First-principles data

compound  space group  case  functional  result
In7GaTe2Se6  P3m1  point defect Ga_Se^0 (site 6 of 6), supercell size: 48 atoms  r²SCAN+rVV10  net spin moment of the cell 1 μB; largest spin moment on one atom 0.181 μB
Ce2Pd2Pb  P4/mbm  (100) surface, t_film = 7.8 Å  HSEsol  calculated band gap 0.00 eV
Y9In3O2  P-3m1  Cd substituting for In (site 1 of 2), 1 in 6  r²SCAN  substitution energy 0.66 eV
Sc6O5  C2/m  -  GGA-PBEsol  transverse speed of sound in a polycrystal 4.559 km/s; elastic Debye temperature 662.6 K